Computed values

Compound, Space group, Method, Remark, Result
Pt2Mg4LaBa, "Amm2, orthorhombic", r2SCAN, -, nearest-neighbour bond length d(Mg–Pt) 2.76 angstrom; nearest-neighbour bond length d(Ba–Pt) 3.08 angstrom; nearest-neighbour bond length d(La–Pt) 3.17 angstrom
In4Au3PdLa2, "P-4m2, tetragonal", r2SCAN, -, hyperbolic bandwidth 0.00 eV; mean imaginary dielectric constant ε₂ due to interband transitions at wavelengths of 800 to 2500 nm 29
Y2CoZn3, Cm, r2SCAN, "metallic, and in good metals electrons carry most of the heat", "Pugh's ratio B/G 2.29; vl 4.24 km s⁻¹; S-wave velocity VS 2.23 km s⁻¹; Debye-averaged speed of sound 2.49 km s⁻¹; θD 277 K; κph,min 0.68 W/m·K"
PtMgTeO6, "P-31c, trigonal", r2SCAN shifted to the HSE06 gap, -, long-wavelength index of refraction 2.11; optical permittivity ε_opt 4.44; index of refraction n for 589 nm light 2.16; birefringence Δn at long wavelengths 0.212; refractive-index anisotropy at 589 nm 0.235; Abbe number Vd 28
SnTl2F4, "P21/m, monoclinic", r2SCAN, -, mean Tl Bader volume 29.1 Å3; mean Sn Bader volume 24.1 Å3; mean F Bader volume 15.0 Å3
NaH7S4O16, "P1, triclinic", r2SCAN+rVV10, -, volume per atom 10.8 Å3/atom
CuLaOS, "P4/nmm, tetragonal", r2SCAN shifted to the HSE06 gap, -, long-wavelength index of refraction 2.47; optical permittivity ε_opt 6.09; index of refraction n for 589 nm light 2.60; birefringence Δn at long wavelengths 0.105; refractive-index anisotropy at 589 nm 0.142; Abbe number Vd 14
C18H17FO2S, "P-1, triclinic", r2SCAN, -, r2SCAN band gap without spin-orbit coupling 3.58 eV
AgLa3Si2, "Pnma, orthorhombic", r2SCAN, -, magnetic moment at the Ag site 0.03 μ_B
C16H16N4O, P-1, r2SCAN+rVV10, -, mean C Bader volume 10.2 Å3; mean H Bader volume 6.1 Å3; mean O Bader volume 16.6 Å3; mean N Bader volume 12.9 Å3
AlCdNaF6, "Pnma, orthorhombic", r2SCAN, -, valence-band separation Ev1 − Ev2 0.00 eV
LiICl4, "P21/c, monoclinic", r2SCAN+rVV10 shifted to the HSE06 gap, -, long-wavelength index of refraction 2.17; optical permittivity ε_opt 4.70; index of refraction n for 589 nm light 2.30; birefringence Δn at long wavelengths 0.531; refractive-index anisotropy at 589 nm 0.643; Abbe number Vd 11
Li2Ba3PaO6, P-3m1, r2SCAN, -, heat of formation -2.86 eV per atom
TiFeKS3, "Cmcm, orthorhombic", r2SCAN shifted to the HSE06 gap, -, refractive index along the a axis at 589 nm 2.16; index of refraction along b at a wavelength of 589 nm 2.53; nc(589 nm) 1.19
Bi2IrZr3Hf3, "P-62m, hexagonal", r2SCAN, -, mean imaginary dielectric constant ε₂ due to interband transitions at wavelengths of 800 to 2500 nm 31
InCu, "C2/m, monoclinic", r2SCAN, -, imaginary part of the interband dielectric function at 0.5 eV 78; imaginary part of the interband dielectric function at 0.75 eV 54; imaginary part of the interband dielectric function at 1 eV 34; imaginary part of the interband dielectric function at 1.25 eV 32; imaginary part of the interband dielectric function at 1.5 eV 36; imaginary part of the interband dielectric function at 2 eV 33